{"compound": "hydroxylated monoclinic HfO2(-111) surface (2.3 terminal OH/nm², 2.3 bridging OH/nm²)", "system": "O atom (bonded to 2 H, and to Hf of the surface; donating an H bond to O) of intact adsorbed H2O, coverage 0.76 per nm²", "method": "PBEsol ΔSCF on r²SCAN+rVV10 geometries", "remark": "its lab check passed, but had no case like this", "binding energy Eb of the oxygen 1s level with respect to the vacuum level of the surface without adsorbates (calibrated to one measured line) [eV]": 538.35, "O 1s BE shift from the substrate signal [eV]": 3.00}
{"compound": "α-cristobalite SiO2 (101) with silanol number αOH = 4.9 nm⁻² (single silanols)", "system": "surface O atom (bonded to Si, and to Al of the adsorbate; 0.3 Å below the adsorbate-free surface's top heavy atom) beside the adsorbed product of the step O-AlMe(OiPr)* + H2O → O-Al(OH)(OiPr)* + CH4 (earlier: AlMe2(OiPr) monomer binds at O-H and loses Me as CH4), coverage 0.61 per nm²", "method": "HSE06 ΔSCF on r²SCAN+rVV10 geometries", "remark": "its lab check passed, but had no case like this; the product may have lower forms", "binding energy Eb of the oxygen 1s level with respect to the vacuum level of the surface without adsorbates (calibrated to one measured line) [eV]": 536.90, "O 1s BE shift from the substrate signal [eV]": -1.05}
{"compound": "hydroxylated α-Al2O3(0001), with 15.3 bridging OH per nm²", "system": "O atom (bonded to C; accepting 2 H bonds from O) of intact adsorbed CF3COOH, coverage 0.73 per nm²", "method": "HSE06 ΔSCF on r²SCAN+rVV10 geometries", "remark": "its lab check passed, but had no case like this; partly dissociated, with a bond stretched by over 18%", "binding energy Eb of the oxygen 1s level with respect to the vacuum level of the surface without adsorbates (calibrated to one measured line) [eV]": 536.66, "O 1s BE shift from the substrate signal [eV]": 2.50}
{"compound": "Si(100)-(2×1) slab with one OH at the same end of every dimer in a row and one H at the opposite end", "system": "O atom (bonded to Mo; one of 2 alike) of intact adsorbed MoO2Cl2, coverage 0.85 per nm²", "method": "PBEsol ΔSCF on r²SCAN+rVV10 geometries", "remark": "its lab check passed, but had no case like this; at best metastable, as a reacted form is lower; less sure, as electrons probably drifted into a level that the hole pulls down", "binding energy Eb of the oxygen 1s level with respect to the vacuum level of the surface without adsorbates (calibrated to one measured line) [eV]": 535.22}
{"compound": "Si3N4 on (001) silicon", "system": "added O atom (bonded to 2 Si at 1.61 to 1.64 Å with an angle of 127°; 0.6 Å into the amorphous Si3N4 from the interface) at an N dangling bond (backed by two Si) with O in place of the N (charge 0; 0.6 Å into the amorphous Si3N4 from the interface) in a stack", "method": "PBEsol ΔSCF on HSE06 geometries", "remark": "atoms' shifts narrowly missed their lab check; one small model of the interface", "Si-VBM-referenced O 1s binding energy Eb with single-line calibration to experiment [eV]": 531.99}
{"compound": "clean monoclinic ZrO2(-111) surface", "system": "O atom (in OH; bonded to H, and to Zr of the surface; accepting an H bond from O) of reacted H2O (split into OH (on Zr) and H (on O)), coverage 0.75 per nm²", "method": "r²SCAN ΔSCF on r²SCAN+rVV10 geometries", "remark": "its lab check passed, but had no case like this; other products may be lower", "binding energy Eb of the oxygen 1s level with respect to the vacuum level of the surface without adsorbates (calibrated to one measured line) [eV]": 535.87, "O 1s BE shift from the substrate signal [eV]": 0.72, "initial-state contribution to the substrate-referenced oxygen 1s binding-energy shift [eV]": -0.50, "final-state contribution to the O 1s core-level shift relative to the substrate peak [eV]": 1.22}
{"compound": "clean anatase TiO2(001)", "system": "surface O atom (bonded to 3 Ti; 0.9 Å below the surface's top heavy atom; one of 9 alike)", "method": "PBEsol ΔSCF on r²SCAN+rVV10 geometries", "remark": "the real surface's full reconstruction is left out", "O 1s binding energy (referenced to the vacuum level, calibrated to one measured line) [eV]": 535.22, "O 1s BE shift from the substrate signal [eV]": -0.01}
{"compound": "Al-doped HfO2/SiO2/Si(001)", "system": "mean line of the regular O atoms inside the amorphous SiO2 on the channel's lower face in a stack", "method": "HSE06 ΔSCF", "remark": "one small model of the interface; includes this model's interface dipole", "Si-VBM-referenced O 1s binding energy Eb with single-line calibration to experiment [eV]": 532.05}
{"compound": "Ir(111) surface with a 1/4 ML (2×2) oxygen overlayer in fcc hollow sites", "system": "surface O atom (bonded to 3 Ir, and to Si of the adsorbate; 0.1 Å above the adsorbate-free surface's top heavy atom) beside intact adsorbed SiHCl3, coverage 0.98 per nm²", "method": "r²SCAN ΔSCF on r²SCAN+rVV10 geometries", "remark": "its lab check passed, but had no case like this; partly dissociated, with a bond stretched by over 18%; at best metastable, as a reacted form is lower", "O 1s BE (vs. EF, one-point calibration to experiment) [eV]": 530.58}
{"compound": "amorphous Al2O3 between Mo(110) electrodes", "system": "O atom (bonded to 3 Al at 1.83 to 1.91 Å and 1 Mo at 2.23 Å; 2.2 Å into the amorphous Al2O3 from the electrode's outer plane) in a stack", "method": "LAK ΔSCF on r²SCAN geometries", "remark": "atoms' shifts narrowly missed their lab check; one small model of the interface; the stack has a lower, rebuilt form; the oxide's binding energies are probably too high", "O 1s BE (vs. EF, calibrated to one measured line) [eV]": 531.28}
{"compound": "4H-SiC(0001) surface with each topmost Si atom capped by one H atom", "system": "O atom (in OH; bonded to H, and to Si of the surface; donating an H bond to O) of reacted O2 (split into 2 × OH (with H from the slab, on Si)), coverage 1.02 per nm²", "method": "r²SCAN ΔSCF on r²SCAN+rVV10 geometries", "remark": "other products may be lower", "binding energy Eb of the oxygen 1s level with respect to the vacuum level of the surface without adsorbates (calibrated to one measured line) [eV]": 537.01}
{"compound": "hydroxylated wurtzite ZnO(0001), with 5.6 bridging OH per nm²", "system": "surface O atom (bonded to H and 2 Zn; donating an H bond to O; 0.2 Å above the adsorbate-free surface's top heavy atom) beside reacted EtOH (split into C2H5O (on Zn) and H (on O)), coverage 0.92 per nm²", "method": "HSE06 ΔSCF on r²SCAN+rVV10 geometries", "remark": "the slab has an unscreened polarization field; the slab's own field lowers the top's lines by roughly 0.2 eV against the substrate's; other products may be lower", "binding energy Eb of the oxygen 1s level with respect to the vacuum level of the surface without adsorbates (calibrated to one measured line) [eV]": 533.38, "O 1s BE shift from the substrate signal [eV]": 0.27}
{"compound": "OH-terminated amorphous InGaZnO4 (6.9 OH nm⁻²)", "system": "surface O atom (bonded to H and Ga, and to In of the adsorbate; 0.8 Å above the adsorbate-free surface's top heavy atom) beside intact adsorbed InCp, coverage 0.86 per nm²", "method": "HSE06 ΔSCF on r²SCAN+rVV10 geometries", "remark": "its lab check passed, but had no case like this; one small patch, and a learned potential made the glass; the surface is metastable, as it has a lower form; partly dissociated, with a bond stretched by over 18%", "binding energy Eb of the oxygen 1s level with respect to the vacuum level of the surface without adsorbates (calibrated to one measured line) [eV]": 536.36, "O 1s BE shift from the substrate signal [eV]": 1.82}
{"compound": "hydroxylated bixbyite In2O3(111), with 3.4 bridging OH per nm²", "system": "surface O atom (bonded to 3 In, and to Hf of the adsorbate; 0.6 Å below the adsorbate-free surface's top heavy atom) beside the adsorbed product of the step O-H* + Hf(NEtMe)4 → O-Hf(NEtMe)3* + HNEtMe, coverage 0.56 per nm²", "method": "PBEsol ΔSCF on r²SCAN+rVV10 geometries", "remark": "its lab check passed, but had no case like this; the product may have lower forms", "binding energy Eb of the oxygen 1s level with respect to the vacuum level of the surface without adsorbates (calibrated to one measured line) [eV]": 534.00, "O 1s BE shift from the substrate signal [eV]": -0.06}
{"compound": "Mo(110)-(2×1)-O (θ = 1/2, 3-fold hollow sites)", "system": "O atom (bonded to H and C, and to 2 Mo of the surface) of intact adsorbed BuOH, coverage 0.89 per nm²", "method": "PBEsol ΔSCF on r²SCAN+rVV10 geometries", "remark": "its lab check passed, but had no case like this", "O 1s BE (vs. EF, one-point calibration to experiment) [eV]": 533.63}
{"compound": "Ru(0001)/amorphous SiO2/Ru(0001) with an excess of 1.1 O atoms nm⁻²", "system": "O atom (bonded to 2 Si at 1.59 to 1.62 Å with an angle of 161°; 5.0 Å into the amorphous SiO2 from the electrode's outer plane) in a stack", "method": "r²SCAN ΔSCF", "remark": "atoms' shifts narrowly missed their lab check; one small model of the interface; the oxide's binding energies are probably too high", "O 1s BE (vs. EF, calibrated to one measured line) [eV]": 532.93}
{"compound": "pristine W(110)", "system": "O atom (in C8H10O2Ru; bonded to C, and to 2 W of the surface) of reacted tricarbonyl(2,3-dimethylbutadiene)ruthenium (split into C8H10O2Ru (on W) and CO (on W)), coverage 0.88 per nm²", "method": "r²SCAN ΔSCF on r²SCAN+rVV10 geometries", "remark": "its lab check passed, but had no case like this; other products may be lower", "O 1s BE (vs. EF, one-point calibration to experiment) [eV]": 531.24}
{"compound": "bare (110) face of NiAl", "system": "O atom (in C5CrO5; bonded to C; one of 4 alike) of reacted Cr(CO)6 (split into C5CrO5 (on Al and Ni) and CO (on Ni)), coverage 1.08 per nm²", "method": "PBEsol ΔSCF on r²SCAN+rVV10 geometries", "remark": "its lab check passed, but had no case like this; other products may be lower", "O 1s BE (vs. EF, one-point calibration to experiment) [eV]": 531.96}